First-principles data

the Ca2Cu3(11-20) surface (P-3m1) (8.2 Å thick) was studied in HSE06, where its E_vac − E_F equals 3.26 eV. Within HSE06, Au substituting for Cd (site 1 of 4) in Cd4Zn2S5Se (P3m1) (1 in 12) is found to have a calculated energy gap between occupied and unoccupied states of 0.000 eV. Within SevenNet-0 (machine-learned potential), a neutral vacant Se site (Vac_Se) (3-fold site) in Sb4Se3 (R-3m) (28-site supercell, μ_Se at the Se-rich limit) (remark: doubtful: it includes the strain energy of another functional's geometry) is found to have a defect formation enthalpy ΔH_f of 1.14 eV. Within PBEsol, a neutral vacant Be site (Vac_Be) (site 3 of 3) in Be3Nb (R-3m) (supercell size: 48 atoms) is found to have an electronic DOS in a window of about ±0.4 eV centered on the Fermi energy of 0.383 states/eV per atom. Mn substituting for Co (site 3 of 3) in Co3NiCu3 (R3m) (8.33% Mn) was studied in PBEsol, where its a-axis length equals 2.464 Å, its lattice parameter c equals 43.20 Å, its avg. dopant–NN distance (12 neighbors) equals 2.498 Å and its relative change in volume per atom equals 0.293 %. Within MS0, V3SnO8 (P2) is found to have an electronic DOS in a window of about ±0.4 eV centered on the Fermi energy of 0.101 states/eV per atom, a spin polarization around the Fermi energy of 99.97 % and a maximum atom-resolved spin moment of 1.101 μ_B. The (10-10) surface of Sr6Pt2Pd (P-31m) (12.7 Å film) was studied in PBEsol (remark: doubtful), where its electronic DOS in a window of about ±0.2 eV centered on the Fermi energy equals 0.460 states/eV per atom. The (10-10) surface of Sc2C (P-3m1) (5.7 Å film) was studied in HSE06 (remark: doubtful: it includes the strain energy of another functional's geometry), where its surface energy per unit area equals 1.64 J/m^2. Within LDA (VWN), a (0001) thin film of FeCo4 (parent-cubic {111} orientation, with a thickness of about 8 Å) is found to have an electronic DOS in a window of about ±0.2 eV centered on the Fermi energy of 1.162 states/eV per atom, a spin polarization around the Fermi energy of -71.37 % and a maximum atom-resolved spin moment of 2.555 μ_B. Within r2SCAN+D3(BJ), ordered PtS0.8Se1.2 (P3m1) is found to have a ΔE_f of -0.46 eV per atom. A Ru-for-Ni substitution (Ru_Ni) in Hf3Co7Ni2 (C2/m) (1 out of 6) was studied in PBEsol (remark: doubtful: two programs disagree under PBEsol), where its total spin magnetic moment of the cell equals 0.360 μ_B and its maximum atom-resolved spin moment equals 0.413 μ_B. Hf2Zr3TiN6 (C2/m) was studied in HSE06, where its electronic DOS in a window of about ±0.4 eV centered on the Fermi energy equals 0.309 states/eV per atom. A Sn-for-In substitution (Sn_In) (site 1 of 2) in In3Ga2P2Sb3 (C2) (1 out of 9) was studied in r2SCAN, where its a-axis length equals 13.67 Å, its b lattice parameter equals 6.160 Å, its lattice parameter c equals 9.619 Å and its relative change in volume per atom equals 1.113 %. A neutral vacant Ti site (Vac_Ti) (6-fold site) in Ti3PtC2 (P6_3/mmc) (supercell size: 48 atoms) was studied in HSE06, where its electronic DOS in a window of about ±0.4 eV centered on the Fermi energy equals 0.411 states/eV per atom. Within r2SCAN+D3(BJ), a Pb-for-Ga substitution (Pb_Ga) (site 2 of 2) in γ-gallium selenide (1 out of 14) is found to have an a-axis length of 3.799 Å, an avg. dopant–NN distance (4 neighbors) of 2.788 Å and a relative change in volume per atom of 2.879 %. Within HSE12s, a Zr-for-Hf substitution (Zr_Hf) in hafnium diantimonide (I4/mcm) (1 out of 8) is found to have an electronic DOS in a window of about ±0.4 eV centered on the Fermi energy of 0.235 states/eV per atom.